tetragonal AgMg2AlTe4 (I-42m), electrons in the conduction band; HSE06 + spin-orbit coupling; highest power factor over relaxation time (with a coefficient of at least 100 microvolt per K, 300 K) 1.6 ×10¹⁰ W/(m K² s); highest power factor over relaxation time (with a coefficient of at least 100 microvolt per K, 600 K) 25 ×10¹⁰ W/(m K² s)
tetragonal Ag2CdSnTe4 (I-42m), electrons in the conduction band; r2SCAN + spin-orbit coupling (remark: The undoped crystal's own electrons and holes change the coefficient by 10 μV/K or more up to 10¹⁸ per cm³ at 300 K, up to 10¹⁹ at 600 K and up to 10¹⁹ at 900 K, and the second set's often at heavier doping and lower temperature too. Those values hang on the gap, and on giving electrons and holes the same relaxation time. r2SCAN usually makes a gap too narrow. HSE06 gives these bands a gap of 0.38 eV); highest power factor over relaxation time (with a coefficient of at least 100 microvolt per K, 300 K) 3.3 ×10¹⁰ W/(m K² s)
triclinic PtS4F (P-1), hole-type charge carriers; HSE06 + spin-orbit coupling; highest power factor over relaxation time (with a coefficient of at least 100 microvolt per K, 300 K) 9.1 ×10¹⁰ W/(m K² s)
hexagonal ScCuGe (P-62m), hole-type charge carriers; r2SCAN + spin-orbit coupling (remark: The undoped crystal's own electrons and holes change the coefficient by 10 μV/K or more up to 10²¹ per cm³ at 300 K, up to 10²¹ at 600 K and up to 10²¹ at 900 K, and the second set's often at heavier doping and lower temperature too. Those values, of which some even have their sign reversed, hang on the overlap, and on giving electrons and holes the same relaxation time. r2SCAN can close a real gap. HSE06 gives these bands no gap); highest power factor over relaxation time (600 K) 0.33 ×10¹⁰ W/(m K² s); highest power factor over relaxation time (900 K) 2.9 ×10¹⁰ W/(m K² s)
hexagonal KHgAs (P63/mmc), electrons in the conduction band; HSE06 + spin-orbit coupling; highest power factor over relaxation time (300 K) 5.3 ×10¹⁰ W/(m K² s); highest power factor over relaxation time (600 K) 15 ×10¹⁰ W/(m K² s); highest power factor over relaxation time (900 K) 23 ×10¹⁰ W/(m K² s)
monoclinic Ba2MgB2S6 (C2/m), hole-type charge carriers; r2SCAN + spin-orbit coupling; highest power factor over relaxation time (300 K) 12 ×10¹⁰ W/(m K² s); highest power factor over relaxation time (600 K) 28 ×10¹⁰ W/(m K² s); highest power factor over relaxation time (900 K) 42 ×10¹⁰ W/(m K² s)
orthorhombic indium(I) chloride (Cmcm), hole-type charge carriers; HSE06 + spin-orbit coupling; highest power factor over relaxation time (300 K) 7.8 ×10¹⁰ W/(m K² s); highest power factor over relaxation time (600 K) 17 ×10¹⁰ W/(m K² s); highest power factor over relaxation time (900 K) 25 ×10¹⁰ W/(m K² s)
tetragonal Cs2PdI2Br4 (I4/mmm), hole-type charge carriers; r2SCAN + spin-orbit coupling (remark: The undoped crystal's own electrons and holes change the coefficient by 10 μV/K or more up to 10¹⁹ per cm³ at 600 K and up to 10²⁰ at 900 K, and the second set's often at heavier doping and lower temperature too. Those values, of which some even have their sign reversed, hang on the gap, and on giving electrons and holes the same relaxation time. r2SCAN usually makes a gap too narrow. HSE06 gives these bands a gap of 1.02 eV); highest power factor over relaxation time (with a coefficient of at least 100 microvolt per K, 300 K) 6.9 ×10¹⁰ W/(m K² s)
B3 magnesium selenide, hole-type charge carriers; HSE06 + spin-orbit coupling; highest power factor over relaxation time (300 K) 11 ×10¹⁰ W/(m K² s); highest power factor over relaxation time (600 K) 36 ×10¹⁰ W/(m K² s); highest power factor over relaxation time (900 K) 67 ×10¹⁰ W/(m K² s)
tetragonal Cu2AlBSe4 (I-4), hole-type charge carriers; r2SCAN + spin-orbit coupling; highest power factor over relaxation time (300 K) 15 ×10¹⁰ W/(m K² s); highest power factor over relaxation time (600 K) 39 ×10¹⁰ W/(m K² s); highest power factor over relaxation time (900 K) 54 ×10¹⁰ W/(m K² s)
tetragonal MgZrPt2Sb2 (I-42d), hole-type charge carriers; r2SCAN + spin-orbit coupling (remark: The undoped crystal's own electrons and holes change the coefficient by 10 μV/K or more up to 10¹⁹ per cm³ at 600 K and up to 10¹⁹ at 900 K, and the second set's often at heavier doping and lower temperature too. Those values hang on the gap, and on giving electrons and holes the same relaxation time. HSE06 gives these bands a gap of 0.46 eV); highest power factor over relaxation time (300 K) 4.6 ×10¹⁰ W/(m K² s); highest power factor over relaxation time (600 K) 15 ×10¹⁰ W/(m K² s); highest power factor over relaxation time (900 K) 30 ×10¹⁰ W/(m K² s)
tetragonal silver hexafluorotantalate (P42/mcm), electrons in the conduction band; r2SCAN + spin-orbit coupling (remark: The electrons are so heavy that they may hop rather than move in bands, which the calculation assumes); highest power factor over relaxation time (300 K) 3.5 ×10¹⁰ W/(m K² s); highest power factor over relaxation time (600 K) 4.2 ×10¹⁰ W/(m K² s); highest power factor over relaxation time (900 K) 3.5 ×10¹⁰ W/(m K² s)
monoclinic AgIrS2 (P21/m), electrons in the conduction band; HSE06 + spin-orbit coupling; highest power factor over relaxation time (300 K) 16 ×10¹⁰ W/(m K² s); highest power factor over relaxation time (600 K) 43 ×10¹⁰ W/(m K² s); highest power factor over relaxation time (900 K) 76 ×10¹⁰ W/(m K² s)
Cu2ZnGeSe4 (I-4), holes; r2SCAN + spin-orbit coupling (remark: The undoped crystal's own electrons and holes change the coefficient by 10 μV/K or more up to 10¹⁹ per cm³ at 600 K and up to 10²⁰ at 900 K, and the second set's often at heavier doping and lower temperature too. Those values, of which some even have their sign reversed, hang on the gap, and on giving electrons and holes the same relaxation time. r2SCAN usually makes a gap too narrow. HSE06 gives these bands a gap of 0.99 eV); highest power factor over relaxation time (with a coefficient of at least 100 microvolt per K, 300 K) 11 ×10¹⁰ W/(m K² s)
monoclinic BaPd(SeO3)2 (C2/c), hole-type charge carriers; HSE06 + spin-orbit coupling; highest power factor over relaxation time (300 K) 4.7 ×10¹⁰ W/(m K² s); highest power factor over relaxation time (600 K) 11 ×10¹⁰ W/(m K² s); highest power factor over relaxation time (900 K) 15 ×10¹⁰ W/(m K² s)
orthorhombic Sr3Al2Ge2 (Immm), electrons in the conduction band; HSE06 + spin-orbit coupling; highest power factor over relaxation time (300 K) 0.021 ×10¹⁰ W/(m K² s); highest power factor over relaxation time (600 K) 0.14 ×10¹⁰ W/(m K² s); highest power factor over relaxation time (900 K) 0.46 ×10¹⁰ W/(m K² s)